First-principles data

Calculations on the band of the rock of CH3 bonded to Si (the highest in wavenumber of 3 such; 2 modes per cell) at the reacting site after the step O-H* + SiMe3(OMe) → O-SiMe2(OMe)* + CH4 on α-cristobalite SiO2(101) with 4.9 single silanols per nm² (1.6 nm² cell) with DFT (PBEsol) (remark: not checked against measurements; the product may have lower forms) yield an infrared intensity (per cell, field normal to the surface) of 31 km/mol.